{"formula": "Sn₂Ca₁₂SiGeO₄", "sg": "Pmm2", "xc": "DFT-r2SCAN", "volume [Å3/atom]": 21.7}